[r2SCAN ΔSCF on r2SCAN+rVV10 geometries] hydroxylated bixbyite In2O3(111), with 3.4 bridging OH per nm², surface In atom (bonded to 5 O, and to N of the adsorbate; 1.6 Å below the adsorbate-free surface's top heavy atom) beside reacted Hf(NMe2)4 (turned into C8H25HfN4 (with H from the slab, on In and O)), coverage 0.56 per nm² (remark: its lab check passed, but had no case like this; its calibration, in a metal, may not carry over; other products may be lower): In 3d5/2 core-level binding energy (CLBE, from the surface's pre-adsorption vacuum level, aligned to one measured peak) = 448.45 eV